Calculated properties

WC predicts that SrHfSb₂Te₂ [P4mm] has a volume of 28 Å³/atom.
PBEsol predicts that In₂BSbAs₂ [Imm2] has a volume of 24 Å³/atom.
PBEsol predicts that Zn₂NCl [P4̄m2] has a volume of 17 Å³/atom.
r2SCAN gives Fe3CoB4 [Pm] (-1% uniaxial strain along [001]) a volume of 8 Å³/atom.